trigonal elemental selenium, substitutional Ag (Ag_Se), 11.1% Ag substitution; r²SCAN+D3(BJ) (remark: doubtful: a missing or small moment may come from starting with too little spin, or none); theoretical E_gap (HOMO-LUMO) 0.000 eV
BaMgAsF (P4/nmm), (100) surface, 6.5 Å film; HSE06; theoretical bandgap 1.48 eV
VZn7 (Fm-3m), Hf substituting for V, 1 in 4; PBEsol+DMFT; maximum PM-phase persistent d-shell moment 1.666 Bohr magnetons; largest instantaneous d-electron local moment 2.547 Bohr magnetons
(110) Bi1 Na2 Rb1 surface (Fm3̄m), slab thickness = 14.1 Å; PBEsol; surface energy σ 0.33 J m⁻²